{"compound": "rhombohedral Be3CdSeTe3", "space_group": "R3m", "method": "r²SCAN+rVV10", "volume [Å³/atom]": 23.8}
{"compound": "trigonal GaAlSeS", "space_group": "P3m1", "system": "biaxially strained by -1% in the (0001) plane", "method": "r²SCAN+D3(BJ)", "volume [Å³/atom]": 22.8}
{"compound": "orthorhombic SrPdH4", "space_group": "Immm", "method": "HSEsol", "volume [Å³/atom]": 11.9}
{"compound": "rhombohedral B2PSb", "space_group": "R3m", "system": "12 GPa", "method": "DFT (r2SCAN)", "volume [Å³/atom]": 13.7}
{"compound": "wolframite-type ScNbO4", "space_group": "P2/c", "method": "DFT (r2SCAN)", "volume [Å³/atom]": 11.6}
{"compound": "rhombohedral In3Ga2Al2P7", "space_group": "R3m", "method": "PET-OMat-S (machine-learned potential)", "volume [Å³/atom]": 23.2}
{"compound": "rhombohedral Sr3VAsO8", "space_group": "R3m", "method": "DFT-PBEsol", "volume [Å³/atom]": 13.8}
{"compound": "chalcopyrite CdSiP2", "method": "DFT (LDA)", "volume [Å³/atom]": 20.6}
{"compound": "cubic ZnCo2Ga", "space_group": "Fm-3m", "method": "AM05", "volume [Å³/atom]": 11.3}
{"compound": "ScNb2B4", "space_group": "Immm", "method": "DFT-PBEsol", "volume [Å³/atom]": 10.5}
{"compound": "GaAlPAs", "space_group": "R3m", "method": "DFT (LDA)", "volume [Å³/atom]": 21.1}
{"compound": "trigonal Mg6IrPd2", "space_group": "P-3m1", "method": "DFT (r2SCAN)", "volume [Å³/atom]": 17.1}